Computed values

Compound & Symmetry & Case & Functional & Remark & Result \\
\hline
zinc blende GeSi & F$\bar{4}$3m & substitutional platinum on the germanium site & r2SCAN with HSE06 band edges & - & E(+/0) - E$_{VBM}$ 0.08 eV; E$_{CBM}$ - E(+/0) 1.02 eV; E(0/−) - E$_{VBM}$ 0.75 eV; E$_{CBM}$ - E(0/−) 0.35 eV; E(−/2−) - E$_{VBM}$ 1.07 eV; E$_{CBM}$ - E(−/2−) 0.03 eV \\
NbLiCl$_{6}$ & R$\bar{3}$ & excess electron self-trapped as a small polaron & r2SCAN+rVV10 & The perfect crystal gains by a distortion that a defect or a carrier set off in another calculation, so it is probably unstable at 0 K, and these numbers are for the undistorted form & self-trapping energy 0.26 eV; trap level below the conduction band edge 0.78 eV; structural distortion energy ΔE$_{dist}$ 0.52 eV \\
Zn$_{3}$GeF$_{8}$ (010) surface & Cm & terminated by Zn$_{3}$GeF$_{8}$ over Zn$_{3}$GeF$_{8}$, from the bulk band edges & HSE06 & - & EA 2.36 eV \\
rutile SnO$_{2}$ & P4$_{2}$/mnm & substitutional ruthenium on the tin site, at the allowed chemical potentials that minimize its formation energy & r2SCAN with HSE06 band edges & - & defect formation energy with E$_{F}$ halfway between the VBM and CBM 0.15 eV \\